Calculated properties

Calculations on the Zn vacancy neighboring a F atom occupying an O lattice site in wurtzite ZnO (charge +1, spin 1, about Cs symmetry, nucleus: O with 3 Zn at 2.00 to 2.02 Å, with the most spin, mean of 2 alike) with HSE06 yield a net p spin on the atom (in its PAW sphere) of 0.678 electrons.
With HSE06, we obtain for the O vacancy neighboring a Mg atom occupying a Hf lattice site in monoclinic HfO2 (charge +1, spin 1/2, on the O site with 3 Hf at a mean 2.08 Å, about C1 symmetry, nucleus: O with 2 Hf at 2.00 to 2.10 Å and 1 Mg at 2.11 Å, 2.57 Å from the atom with the most spin) (remark: this charge is never the stable one) a net p spin on the atom (in its PAW sphere) of 0.067 electrons.
With HSE06, we obtain for O in an interstitial position neighboring a P atom occupying a Si lattice site in beta-Si3N4 in P6_3/m (charge 0, spin 1/2, about Cs symmetry, nucleus: N with 3 Si at 1.74 to 1.75 Å, 2.8 Å from the atom with the most spin, mean of 2 alike) a net p spin on the atom (in its PAW sphere) of 0.045 electrons.
With HSE06, we obtain for F on O's site next to F on O's site in α-quartz SiO2 in P3221 (charge -1, spin 1/2, about C1 symmetry, nucleus: O with 2 Si at 1.60 to 1.61 Å, 3.31 Å from the atom with the most spin) (remark: this charge is never the stable one) a net p spin on the atom (in its PAW sphere) of 0.008 electrons.
Calculations on the Al vacancy neighboring a F atom occupying an O lattice site in sapphire (Al2O3) (charge -1, spin 1/2, about C1 symmetry, nucleus: O with 4 Al at 1.86 to 2.08 Å, 2.3 Å from the atom with the most spin) with HSE06 yield a net p spin on the atom (in its PAW sphere) of 0.110 electrons.
With HSE06, we obtain for an As atom occupying an Al lattice site in wurtzite AlN (charge -3, spin 1/2, about C1 symmetry, nucleus: N with 4 Al at 1.86 to 1.94 Å, 3.17 Å from the atom with the most spin) (remark: this charge is never the stable one) a net p spin on the atom (in its PAW sphere) of 0.023 electrons.
Calculations on Ga on Hf's site in HfZrO4 in Pc (polar orthorhombic phase, Hf and Zr in alternate (001) planes, charge -2, spin 1/2, about C1 symmetry, nucleus: O with 2 Zr at 2.11 to 2.17 Å, 1 Hf at 2.18 Å and 1 Ga at 2.28 Å, 2.28 Å from the atom with the most spin) with HSE06 (remark: this charge is never the stable one) yield a net p spin on the atom (in its PAW sphere) of 0.027 electrons.
With HSE06, we obtain for a vacancy of Hf in HfSiO4 in I41/amd (charge -1, spin 1/2, about C1 symmetry, nucleus: O with 1 Si at 1.63 Å and 2 Hf at 2.11 to 2.33 Å, 2.74 Å from the atom with the most spin) (remark: this charge is never the stable one) a net p spin on the atom (in its PAW sphere) of 0.028 electrons.
With HSE06, we obtain for the O vacancy neighboring a N atom occupying an O lattice site in ZnGaInO4 in P2/m (Ga and Zn ordered in rows, charge 0, spin 1/2, on the O site with 2 Ga and 2 Zn at a mean 1.99 Å and the O site with 2 Ga and 2 Zn at a mean 2.03 Å, about C1 symmetry, nucleus: N with 2 Ga at 1.86 to 1.92 Å and 2 Zn at 1.98 to 2.00 Å, part of the defect, 3.77 Å from the atom with the most spin) (remark: this charge is never the stable one) a net p spin on the atom (in its PAW sphere) of 0.037 electrons.
With HSE06, we obtain for N on O's site in beta-Ga2O3 in C2/m (charge +2, spin 1/2, on the O site with 3 Ga at a mean 1.91 Å, about C1 symmetry, nucleus: O with 3 Ga at 1.83 to 1.95 Å, 2.65 Å from the atom with the most spin) a net p spin on the atom (in its PAW sphere) of 0.018 electrons.
With HSE06, we obtain for a vacancy of Si next to interstitial O in 4H-SiC in P63mc (4H polytype, charge -1, spin 1/2, on the hexagonal site of Si, about Cs symmetry, nucleus: O with 2 C at 1.51 Å, part of the defect, 2.38 Å from the atom with the most spin) a net p spin on the atom (in its PAW sphere) of 0.029 electrons.
With HSE06, we obtain for Fe on Ga's site next to a vacancy of N in wurtzite GaN in P63mc (charge +3, spin 5/2, about C3v symmetry, nucleus: N with 1 Fe at 1.90 Å and 3 Ga at 1.94 to 2.00 Å, 1.9 Å from the atom with the most spin, mean of 3 alike) a net p spin on the atom (in its PAW sphere) of 0.120 electrons.